Simulation summary

RPBE on r2SCAN geometries gives one impact of a neutral 25 eV Br atom on rearranged form of bare β-Si3N4(0001) (incident along the normal, aimed at a point 0.1 Å from the highest Si atom, on a line that passes 0.10 Å from Si 0.6 Å below the top and 1.66 Å from N at the top, slab at 0 K) (remark: not checked against measurements; one trajectory, not a mean; too near zero to tell its sign) a post-impact energy change, relaxed slab holding the Br plus departed species at rest, referenced to the pristine slab plus free projectile of -0.05 eV.